DFT results

Q: What does RPBE ΔSCF on r2SCAN+rVV10 geometries give for a surface Co atom (bonded to 9 Co, and to Mo of the adsorbate; 0.2 Å below the adsorbate-free surface's top heavy atom) beside reacted MoCl5 (split into Cl4Mo (on Co) and Cl (on Co)) on uncovered (0001) face of cobalt (θ = 1.19 nm⁻²) (remark: its lab check passed, but had no case like this; its calibration, in a metal, may not carry over; other products may be lower; about the mean of a spin-split line)?
A: The core-level Co 2p3/2 binding energy (from the Fermi level, calibrated to one measured line) is 778.53 eV.